r2SCAN with HSE06 band edges predicts that a substitutional aluminum impurity at the magnesium site in CdHgMg2S4 in #121 (in the growth that favours it most) has a formation energy with Fermi level at valence band top (charge +1) of -1.55 eV, a formation energy with Fermi level at valence band top (charge 0) of 0.99 eV and a formation energy with Fermi level at valence band top (charge -1) of 4.15 eV. r2SCAN+rVV10 gives the (100) face of Sn4MnTe5 in #79 (top layer Sn, then Te, from the bulk band edges) an electron affinity of 4.04 eV. HSE06 predicts that the (20-1) face of Sn3Zn3Cu6Se4S8 in #8 (top layer Cu4Se3S (out of Cu6Se4S2), then Zn3Sn3S6, from the bulk band edges) has an ionization potential of 5.96 eV. r²SCAN predicts that the (110) face of pyrite-type ZnS2 (top layer ZnS2 (out of Zn2S2), then S, from the bulk band edges) has an ionization potential of 5.33 eV.